Computed values

[HSE06] YSiB3O8 [P2_1/c]: theoretical direct band gap = 7.19 eV
[r²SCAN] ScGaO3 [P6_3/mmc]: formation energy = -2.96 eV per atom
[r2SCAN+D4] AgCuTeBr6 [R3] (remark: or more): hole effective mass in the heaviest direction = 50 m₀
[G0W0 with spin-orbit coupling] ordered CsI1.5Br0.5 [C2/m]: theoretical electronic band gap = 3.48 eV